When the reaction Sn* + F* + HCl(g) → SnCl* + HF(g) at a top Sn atom (originally bonded to 5 O and 1 F) on fluorinated (110) face of rutile-phase SnO2 carrying 9.3 fluorine atoms per square nanometer (1.29 nm² surface cell) is calculated with r²SCAN+rVV10 (remark: not checked against measurements; sensitive to the slab's thickness), the ΔE_uptake of the ligand is -0.22 eV.

We ran HSE06-D3(BJ)//r²SCAN+rVV10 on the reaction Y* + F* + Hhfac(g) → Y(hfac)* + HF(g) at a top Y atom (originally bonded to 3 O and 3 F) on fluorinated bixbyite Y2O3(111) with 3.1 F/nm² (1.94 nm² surface cell) (remark: not checked against measurements; a state may be metastable) and found that its ΔE_uptake of the ligand is 0.11 eV.

We ran ωB97M-V//r²SCAN+rVV10 on the reaction Y(Me2amd)* + F* + H(Me2amd)(g) → Y(Me2amd)2* + HF(g) (Me2amd = N,N'-dimethylacetamidinate) at a top Y atom (originally bonded to 8 F) on YF3(010) (1.66 nm² cell) (remark: not checked against measurements; a state may be metastable) and found that its ΔE_uptake of the ligand is 0.66 eV.

When the reaction Ga(OCH3)* + F* + Si(CH3)3(OCH3)(g) → Ga(OCH3)2* + SiF(CH3)3(g) at a top Ga atom (originally bonded to 3 F and 2 O) on fluorinated β-Ga2O3(010) with 11.6×10¹⁴ F/cm² (1.37 nm² surface cell) is calculated with HSE06-D3(BJ)//r²SCAN+rVV10 (remark: not checked against measurements; the surface is metastable, as it has a lower form), the ΔE_uptake of the ligand is -0.61 eV.

We ran rev-vdW-DF2//r²SCAN+rVV10 on the reaction Hf(NH3)* + NH3(g) → Hf(NH3)2* at a top Hf atom (originally bonded to 6 F) on HfF4(100) (1.52 nm² cell) (remark: not checked against measurements) and found that its ΔE_uptake of the ligand is -1.02 eV.

We ran rev-vdW-DF2//r²SCAN+rVV10 on the reaction Al(NH2)2* + F* + NH3(g) → Al(NH2)3* + HF(g) at a top Al atom (originally bonded to 5 F) on α-AlF3(01-12) at its fivefold site (1.92 nm² cell) (remark: not checked against measurements; a state may be metastable) and found that its ΔE_uptake of the ligand is 1.41 eV.

We ran ωB97M-V//r²SCAN+rVV10 on the reaction GaCl* + F* + HCl(g) → GaCl2* + HF(g) at a top Ga atom (originally bonded to 3 N and 3 F) on GaN(0001), with three F for every four top Ga atoms (1.40 nm² surface cell) (remark: not checked against measurements; the polar slab has an unscreened field) and found that its ΔE_uptake of the ligand is -0.41 eV.

We ran rev-vdW-DF2//r²SCAN+rVV10 on the reaction Ni* + dmpe(g) → Ni(dmpe)* (dmpe = 1,2-bis(dimethylphosphino)ethane) at a top Ni atom (originally bonded to 5 Cl) on NiCl2 (10-14) surface (1.44 nm² surface cell) (remark: not checked against measurements) and found that its ΔE_uptake of the ligand is -2.68 eV.